compound; symmetry; theory; result
trigonal LiInAl₂Cl₈; P3̄m1, No. 164; r2SCAN+rVV10 shifted to the HSE06 gap; "lowest photon energy with direct absorption coefficient α_dir ≥ 1 μm⁻¹ 5.39 eV; calculated absorption onset relative to the band gap 0.05 eV; lowest photon energy with direct absorption coefficient α_dir ≥ 10 μm⁻¹ 5.42 eV; α_dir(589 nm) 0.00 per μm; η_max of an ideal 0.5 μm thick solar cell (direct transitions only) 0.0 %"
LaAuZn11; C2/m; DFT (r2SCAN); "ε″ (interband, 3 eV) 11; ε″ (interband, 5 eV) 5.3"
cubic Ti₆IrSn; Pm3̄, No. 200; DFT (r2SCAN); "distance between nearest titanium atoms 2.42 Å; nearest-neighbour Ti–Ir distance 2.82 Å; nearest-neighbour Ti–Sn distance 2.89 Å"
Ti2Pd9Pt; P4/mmm; DFT (r2SCAN); "width of the photon-energy range with hyperbolic dispersion 0.00 eV; average imaginary part of the interband relative permittivity (800–2500 nm) 49"
BaUNi2As2; P-3m1; DFT (r2SCAN); "saturation magnetisation μ_0M_s 0.19 T; Fermi-level spin polarization 66 %"
orthorhombic SnP₄O₁₁; Cmce, No. 64; hybrid DFT (HSE06); calculated band gap 5.83 eV
Rb2Y2PaTe6; C2/m; r2SCAN+rVV10; volume per atom 39.9 Å3/atom
Ca2ZnGa6; C2/m; DFT (r2SCAN); "ε″ (interband, 3 eV) 16; ε″ (interband, 5 eV) 4.9"
CuPSe4; C2/c; r2SCAN+rVV10; second-order elastic constant C46 -3.3 GPa
MnTiO4; P2/c; r2SCAN+U; "modulus of rigidity (G) 120 GPa; modulus of elasticity 307 GPa; Poisson ratio (ν) 0.28; ρ 4.75 g/cm³; K 227 GPa; universal anisotropy index A^U 0.35"
Zr3Ti3GaSb2; P-62m; DFT (r2SCAN); bulk modulus 123 GPa
monoclinic Sc₄V₂Zn₃C₃; C2/c, No. 15; DFT (r2SCAN); "scandium 3d occupation number per atom 1.9; mean energy of the filled scandium 3d states measured from the Fermi level -1.97 eV; vanadium 3d occupation number per atom 3.9; mean energy of the filled vanadium 3d states measured from the Fermi level -2.12 eV; zinc 3d occupation number per atom 9.9; mean energy of the filled zinc 3d states measured from the Fermi level -7.08 eV"